Q: What does DFT-PBEsol give for a substitutional Pt impurity at the Fe site (site 1 of 4) in monoclinic Fe8 Ga1 Sc3 in Cm, #8 (substituted fraction x = 1/24) (remark: doubtful: it relaxed to a cell whose proportions differ from the given one's by over 8%)?
A: The electronic density of states near the Fermi level (within about 0.4 eV) is 0.828 states/eV per atom, the spin polarization around the Fermi energy is -8.57 %, the total spin magnetic moment of the cell is 33.43 Bohr magnetons and the maximum local spin moment is 1.746 Bohr magnetons.

Q: What does hybrid DFT (HSE06) give for a substitutional Nb impurity at the Zr site in tetragonal Ca3 Pd4 Zr1 in P4/mmm, #123 (substituted fraction x = 1/4)?
A: The electronic density of states near the Fermi level (within about 0.4 eV) is 0.373 states/eV per atom.

Q: What does r2SCAN+rVV10 give for TiFe6Sn6 in P6/mmm (remark: not the ground state)?
A: The electronic density of states near the Fermi level (within about 0.4 eV) is 0.445 states/eV per atom, the spin polarization around the Fermi energy is -25.18 % and the maximum local spin moment is 2.661 Bohr magnetons.

Task: estimate the DFT (r2SCAN) result for Zr substituting for Ti in Ti2Pd5 in P-1 (1 in 8).
Answer: electronic density of states near the Fermi level (within about 0.4 eV) 0.662 states/eV per atom

Q: What does revTPSS give for cubic O2 Zn1 in Fm-3m, #225?
A: The electronic density of states near the Fermi level (within about 0.4 eV) is 1.120 states/eV per atom.

Q: What does DFT-PBEsol give for a substitutional Cd impurity at the In site (next to 3 Ag and 9 In) in trigonal Ag3 In4 Sn1 in P3m1, #156 (substituted fraction x = 1/16) (remark: doubtful)?
A: The electronic density of states near the Fermi level (within about 0.4 eV) is 0.358 states/eV per atom.

Q: What does BLYP give for rhombohedral Al2 La1 Pd4 Zn1 in R-3m, #166?
A: The electronic density of states near the Fermi level (within about 0.4 eV) is 0.460 states/eV per atom.

Task: estimate the optPBE-vdW result for a substitutional Sb impurity at the Bi site in monoclinic As1 Bi2 La4 N2 in C2/m, #12 (substituted fraction x = 1/6).
Answer: electronic density of states near the Fermi level (within about 0.4 eV) 0.347 states/eV per atom

Q: What does DFT-PBEsol give for a substitutional Si impurity at the Al site in cubic Al1 Cu4 Sc1 in F-43m, #216 (substituted fraction x = 1/4)?
A: The electronic density of states near the Fermi level (within about 0.4 eV) is 0.281 states/eV per atom.

Q: What does HSE03 give for cubic Ir1 Pt1 Si1 in F-43m, #216?
A: The electronic density of states near the Fermi level (within about 0.4 eV) is 0.268 states/eV per atom.

Q: What does DFT-PBEsol give for a neutral Pd-on-Au antisite (next to 4 Au and 8 Pd) in Pd3Au4 in Immm (35-atom cell)?
A: The electronic density of states near the Fermi level (within about 0.4 eV) is 0.821 states/eV per atom.

Q: What does DFT-PBEsol give for cubic Ir1 Pd1 Si1 in F-43m, #216?
A: The electronic density of states near the Fermi level (within about 0.4 eV) is 0.371 states/eV per atom.

Q: What does hybrid DFT (HSE06) give for a substitutional Sc impurity at the Ti site in cubic B1 Ir6 Ti2 in Fm-3m, #225 (substituted fraction x = 1/8)?
A: The electronic density of states near the Fermi level (within about 0.4 eV) is 0.250 states/eV per atom.

Q: What does MS0 give for a substitutional vanadium impurity at the In site in CuAl2-type AgIn2 (substituted fraction x = 1/16)?
A: The electronic density of states near the Fermi level (within about 0.4 eV) is 0.403 states/eV per atom, the spin polarization around the Fermi energy is 5.46 %, the total spin magnetic moment of the cell is 3.072 Bohr magnetons and the maximum local spin moment is 2.620 Bohr magnetons.

Task: estimate the DFT (r2SCAN) result for a substitutional Fe impurity at the Ir site (site 2 of 3) in orthorhombic Co1 Ir2 Mo1 in Amm2, #38 (substituted fraction x = 1/16).
Answer: electronic density of states near the Fermi level (within about 0.4 eV) 0.629 states/eV per atom, spin polarization around the Fermi energy 2.54 %, total spin magnetic moment of the cell 11.33 Bohr magnetons and maximum local spin moment 2.368 Bohr magnetons

Q: What does rev-vdW-DF2 give for rhombohedral Fe3 Sc1 in R-3m, #166?
A: The electronic density of states near the Fermi level (within about 0.4 eV) is 1.000 states/eV per atom, the spin polarization around the Fermi energy is -4.62 % and the maximum local spin moment is 1.773 Bohr magnetons.

Q: What does hybrid DFT (HSE06) give for Zn substituting for Cu (site 3 of 3) in Sr2LaCu9 in C2/m (1 in 27)?
A: The electronic density of states near the Fermi level (within about 0.4 eV) is 0.408 states/eV per atom.

Task: estimate the r2SCAN+SOC result for hexagonal Ru12 Si7 Zr2 in P-6, #174.
Answer: electronic density of states near the Fermi level (within about 0.4 eV) 0.765 states/eV per atom

Task: estimate the hybrid DFT (HSE06) result for tetragonal Al4 Au1 La2 Pt3 in P-4m2, #115.
Answer: electronic density of states near the Fermi level (within about 0.4 eV) 0.559 states/eV per atom

Q: What does DFT (r2SCAN) give for a substitutional vanadium impurity at the Mo site (next to 6 Se) in trigonal Mo3 Nb1 Se4 Te4 in P3m1, #156 (substituted fraction x = 1/9)?
A: The electronic density of states near the Fermi level (within about 0.4 eV) is 0.418 states/eV per atom.

Q: What does DFT-PBEsol give for orthorhombic Ag3 In1 Pd3 Sb1 in Imm2, #44?
A: The electronic density of states near the Fermi level (within about 0.4 eV) is 0.391 states/eV per atom and the ω_max(Γ) of the simulation cell is 169.8 cm^-1.

Q: What does OFR2 give for a neutral missing Ru atom in rhombohedral Pd1 Ru1 Si4 in R-3m, #166 (supercell of 24 atoms)?
A: The electronic density of states near the Fermi level (within about 0.4 eV) is 0.361 states/eV per atom.

Task: estimate the DFT-PBEsol result for tetragonal Mg2 Sr3 in P4/mbm, #127.
Answer: electronic density of states near the Fermi level (within about 0.4 eV) 1.054 states/eV per atom

Task: estimate the hybrid DFT (HSE06) result for tetragonal La4 Sb1 Te7 in P-4m2, #115 (remark: doubtful).
Answer: electronic density of states near the Fermi level (within about 0.4 eV) 0.154 states/eV per atom

Task: estimate the WC result for a substitutional Sr impurity at the La site (15-fold site) in orthorhombic Cu1 La3 in Pnma, #62 (substituted fraction x = 1/24).
Answer: electronic density of states near the Fermi level (within about 0.4 eV) 1.338 states/eV per atom

Q: What does optB88-vdW+U give for rhombohedral Mg2 Mo1 O6 W1 in R3, #146?
A: The electronic density of states near the Fermi level (within about 0.4 eV) is 0.347 states/eV per atom, the spin polarization around the Fermi energy is -77.79 % and the maximum local spin moment is 2.491 Bohr magnetons.

Q: What does rev-vdW-DF2 give for monoclinic P1 Sc3 Te1 in P21/m, #11?
A: The electronic density of states near the Fermi level (within about 0.4 eV) is 0.837 states/eV per atom.

Q: What does WC give for a substitutional Cu impurity at the Ni site in orthorhombic Ni4 Pd5 in Immm, #71 (x_Cu = 25%)?
A: The electronic density of states near the Fermi level (within about 0.4 eV) is 1.403 states/eV per atom, the spin polarization around the Fermi energy is -47.33 %, the total spin magnetic moment of the cell is 3.494 Bohr magnetons and the maximum local spin moment is 0.820 Bohr magnetons.

Q: What does hybrid DFT (HSE06) give for monoclinic Mo1 N2 Ti2 Zr1 in P2/m, #10?
A: The electronic density of states near the Fermi level (within about 0.4 eV) is 0.314 states/eV per atom.

Q: What does SOGGA give for a neutral C interstitial defect in trigonal Ba6 Rh1 Sb2 in P31m, #157 (supercell of 27 atoms)?
A: The electronic density of states near the Fermi level (within about 0.4 eV) is 0.733 states/eV per atom.

Q: What does DFT-PBEsol give for triclinic S8 Se1 Te1 Y8 in P-1, #2?
A: The electronic density of states near the Fermi level (within about 0.4 eV) is 0.354 states/eV per atom and the mixing energy relative to Y4SeS4 and Y4TeS4 in the C2/m structure is 4.140 meV per atom.

Task: estimate the r2SCAN+SOC result for tetragonal Cu1 Ga2 Rh4 Zn1 in P4/mmm, #123.
Answer: electronic density of states near the Fermi level (within about 0.4 eV) 0.594 states/eV per atom